First-principles data

SnGe3Cl8 (P1) / r²SCAN+rVV10 / nearest-neighbour bond length d(Ge–Cl) 2.28 Å / nearest-neighbour bond length d(Sn–Cl) 2.50 Å
CaSnSb (Cmcm) / r²SCAN+rVV10 / bandwidth of hyperbolic dispersion 0.00 eV / average interband ε₂ between 800 and 2500 nm 36
V6CrGe (Amm2) / r2SCAN meta-GGA / color coordinate L* 79 / CIELAB a* 2 / CIELAB b* 2 / chroma C* 3
ScIn3S6 (R3) / r2SCAN meta-GGA / shear modulus μ 29.6 GPa / modulus of elasticity 79.5 GPa / transverse contraction ratio 0.34 / volumetric mass density 4.38 g cm⁻³ / hydrostatic bulk modulus 84.1 GPa / universal elastic anisotropy index 0.15
CsBiSnI6 (P312) / r²SCAN+rVV10 shifted to the HSE06 gap / energy at which direct absorption first reaches 1 per micrometre 2.88 eV / calculated energy difference ΔE (absorption onset minus band gap) 0.13 eV / energy at which direct absorption first reaches 10 per micrometre 3.68 eV / α_dir(589 nm) 0.00 per μm / ideal solar cell efficiency η (thickness L = 0.5 μm, direct absorption) 6.0 %
Cs2GeTe3 (C2/m) / r²SCAN+rVV10 / calculated bandgap energy 0.95 eV
Ba2GdPaO6 (Fm-3m) / r2SCAN meta-GGA / magnetic moment per atom 0.70 μB per atom
Hf2CuAu (P4mm) / r2SCAN meta-GGA / interband contribution to ε2 at 3 eV 21 / interband contribution to ε2 at 5 eV 8.5
RbGaCr2O8 (C2/m) / r2SCAN meta-GGA / single-crystal elastic constant C44 19.8 GPa / single-crystal elastic constant C55 13.4 GPa / single-crystal elastic constant C66 23.7 GPa / single-crystal elastic constant C15 -10.0 GPa / single-crystal elastic constant C25 -2.1 GPa / single-crystal elastic constant C35 -3.5 GPa
Sc2Pd9Sb (P4/mmm) / r2SCAN meta-GGA / formation enthalpy -0.72 eV atom⁻¹
La5SeS4 (Immm) / r²SCAN+rVV10 / cell volume per atom 25.8 Å3/atom
CoAsP (P21) / r2SCAN meta-GGA / shear modulus μ 119 GPa / modulus of elasticity 285 GPa / transverse contraction ratio 0.20 / volumetric mass density 6.46 g cm⁻³ / hydrostatic bulk modulus 156 GPa / universal elastic anisotropy index 0.69
Rb2CrI2Cl2 (Cmce) / r²SCAN+U+rVV10 / opposite-spin valence band edge below the VBM 1.27 eV / energy separation between the spin-up and spin-down conduction band minima 2.19 eV
Y3PdPt2In2Sn (Amm2) / r2SCAN meta-GGA / calculated E_gap with SO coupling 0.00 eV
BaRh4S8 (C2/m) / r2SCAN meta-GGA / shear modulus μ 55.8 GPa / modulus of elasticity 143 GPa / transverse contraction ratio 0.28 / volumetric mass density 5.63 g cm⁻³ / hydrostatic bulk modulus 107 GPa / universal elastic anisotropy index 0.33
V2W5 (C2/m) / r2SCAN meta-GGA / absorption cross section per particle volume (C_abs/V) for a small sphere immersed in water, 400 to 700 nm 11 μm²/μm³ / absorption cross section per particle volume (C_abs/V) for a small sphere immersed in water, 700 to 1350 nm 4.3 μm²/μm³
Pb4Po3I2 (C2/m) / r²SCAN+rVV10 / 6s-projected electron count per Pb site in the occupied bands 2.0 / barycentre of the filled part of the Pb 6s band referenced to the valence band edge Ev -7.87 eV / 6p-projected electron count per Pb site in the occupied bands 1.8 / 6p-projected electron count per Po site in the occupied bands 4.3 / barycentre of the filled part of the Po 6p band referenced to the valence band edge Ev -1.87 eV / 5p-projected electron count per I site in the occupied bands 5.3
Yb2CdSe4 (Fd-3m) / HSE06 hybrid DFT / calculated min. direct gap 1.49 eV
La2GeSi (Amm2) / r2SCAN meta-GGA / nearest-neighbour bond length d(Ge–Si) 2.59 Å / nearest-neighbour bond length d(La–Si) 3.16 Å / nearest-neighbour bond length d(La–Ge) 3.17 Å
Sc2VO4(AsO4) (I-4m2) / GW (G0W0@r²SCAN) / calculated bandgap energy 5.50 eV
C17H12N2O3 (Cc) / HSE06 hybrid DFT / calculated min. direct gap 3.00 eV / calculated E_gap with SO coupling 2.98 eV
CsLaTeS (R3m) / r²SCAN+rVV10 / electron DOS mass mde 1.5 m_e / conduction band effective density of states Nc at 300 K 4.4e+19 cm^-3 / energy difference between the first and second conduction bands 1.12 eV / mh* 1.1 m_e / mdh* 2.1 m_e / 300 K effective density of valence-band states NV 7.6e+19 cm^-3
UZr3N4 (P2/c) / r2SCAN meta-GGA / avg. Bader charge (U) 1.81 e / avg. Bader charge (Zr) 1.94 e / avg. Bader charge (N) -1.91 e
Ba3Ag3Au (C2/m) / r2SCAN meta-GGA / DOS at the Fermi level 0.65 per eV per atom